harmonic transition-state theory on RPBE//rev-vdW-DF2 predicts that the reaction CH3C(O)2CHC(CH2)O* + O* → CH3C(O)2CHC(CH)O* + OH* on Rh(100) has a log10 of the forward rate coefficient in s⁻¹ per surface site at 200 °C, for unit coverages of the reactants of -0.6, a log10 of the forward rate coefficient in s⁻¹ per surface site at 300 °C, for unit coverages of the reactants of 1.7, a log10 of the forward rate coefficient in s⁻¹ per surface site at 400 °C, for unit coverages of the reactants of 3.3 and a base-10 logarithm of the per-site reverse rate constant in s⁻¹ at 300 °C and unit coverages of 2.6.

harmonic transition-state theory on optB88-vdW//rev-vdW-DF2 predicts that the reaction Ir(acac)(CO)2* → Ir(CH3C(O)CC(CH3)O)(CO)2* + H* on Ir(211) precovered with 1.6 acac per nm² (1.82 nm² cell, acac: acetylacetonate) (remark: the same calculation in rev-vdW-DF2 missed its lab check on clean surfaces' barriers; the layer rearranges into a higher form than its reference, and a lower one may exist; the layer has a lower arrangement that the search missed; the search may have missed a lower arrangement of the layer; may be too fast, as any rise to the separated fragments isn't counted) has a log10 of the rate constant of the forward reaction in s⁻¹ at 200 °C of 9.3, a log10 of the rate constant of the forward reaction in s⁻¹ at 300 °C of 10.1 and a log10 of the rate constant of the forward reaction in s⁻¹ at 400 °C of 10.6.

harmonic transition-state theory on r2SCAN+rVV10//rev-vdW-DF2 predicts that Ru(acac)2(CO)2* → Ru(acac)2(CO)* + CO* on O-modified Ru(0001) (O coverage 7.5 nm⁻²) (1.59 nm² cell, acac: acetylacetonate) (remark: the same calculation in rev-vdW-DF2 missed its lab check on clean surfaces' barriers; may be too fast, as any rise to the separated fragments isn't counted) has a log10 of the rate constant of the forward reaction in s⁻¹ at 200 °C of 8.3, a log10 of the rate constant of the forward reaction in s⁻¹ at 300 °C of 9.1 and a log10 of the rate constant of the forward reaction in s⁻¹ at 400 °C of 9.6.